Simulation summary

compound  system  method  remark  log10 of an upper bound on the rate constant in s⁻¹ (300 °C, in 100 Pa of N2)
gas-phase reaction Ir(acac)(cod) → Ir(cyclo[CH2CH2CHCHCH2CHCHCH])(acac) + H  acac: acetylacetonate, cod: 1,5-cyclooctadiene  a collision-limit estimate on ωB97M(2)//PBE0-D3(BJ) with Lindemann falloff  not checked against measurements  -17.4
gas-phase reaction MoOBr → MoO + Br  -  a collision-limit estimate on r2SCAN-D4//PBE0-D3(BJ) with Lindemann falloff  not checked against measurements  -26.7
gas-phase reaction BHI2 → BHI + I  -  a collision-limit estimate on r2SCAN-D4//PBE0-D3(BJ) with Lindemann falloff  not checked against measurements  -17.7
gas-phase reaction SiHCl3 → SiHCl2 + Cl  -  a collision-limit estimate on ωB97M-V//PBE0-D3(BJ) with Lindemann falloff  not checked against measurements  -26.5
gas-phase reaction Al(Me-amd)(C2H5)2 → Al(C2H5)2 + Me-amd  Me-amd: N,N'-dimethylacetamidinate  a collision-limit estimate on PBE0-D3(BJ) with Lindemann falloff  not checked against measurements  -23.5
gas-phase reaction Al(N(CH3)2)F2 → Al(CH3N)F2 + CH3  -  a collision-limit estimate on r2SCAN-D4//PBE0-D3(BJ) with Lindemann falloff  not checked against measurements  -10.9
gas-phase reaction POF3 → PF2O + F  -  a collision-limit estimate on ωB97M(2)//PBE0-D3(BJ) with Lindemann falloff  not checked against measurements  -36.7
gas-phase reaction Al(CH3O)Cl2 → AlCl2 + CH3O  -  a collision-limit estimate on ωB97M(2)//PBE0-D3(BJ) with Lindemann falloff  not checked against measurements  -24.3
gas-phase reaction Al(iPr-amd)(C2H5)2 → Al(C2H5)2 + iPr-amd  iPr-amd: N,N'-diisopropylacetamidinate  a collision-limit estimate on r2SCAN-D4//PBE0-D3(BJ) with Lindemann falloff  not checked against measurements  -23.1
gas-phase reaction Al(CH3CH(CH2)CH3)2(dmap) → Al(CH3CH(CH2)CH3)(dmap) + CH3CH(CH2)CH3  dmap: 1-dimethylamino-2-propoxide  a collision-limit estimate on PBE0-D3(BJ) with Lindemann falloff  not checked against measurements  -8.9
gas-phase reaction Al(C2H5)Cl2 → Al(CH2)Cl2 + CH3  -  a collision-limit estimate on CCSD(T)//PBE0-D3(BJ) with Lindemann falloff  not checked against measurements  -12.7
gas-phase reaction NbF4 → NbF3 + F  -  a collision-limit estimate on CCSD(T)//PBE0-D3(BJ) with Lindemann falloff  not checked against measurements; a ground state's spin is unsure  -32.9
gas-phase reaction CH3CHCH2 → CH2CHCH2 + H  -  a collision-limit estimate on ωB97M(2)//PBE0-D3(BJ) with Lindemann falloff  not checked against measurements  -17.2
gas-phase reaction Mo(PhEt)2 → Mo(cyclo[C(CH2)CHCHCHCHCH])(PhEt) + CH3  PhEt: ethylbenzene  a collision-limit estimate on ωB97M-V//PBE0-D3(BJ) with Lindemann falloff  not checked against measurements  -8.9
the gas-phase reaction cyclo[C(CHCH3)CHCHCHCH] → cyclo[C(CHCH2)CHCHCHCH] + H  -  a collision-limit estimate on r2SCAN-D4//PBE0-D3(BJ) with Lindemann falloff  not checked against measurements  -11.9
gas-phase reaction CH3NNH → CH3 + NHN  -  a collision-limit estimate on r2SCAN-D4//PBE0-D3(BJ) with Lindemann falloff  not checked against measurements  -3.5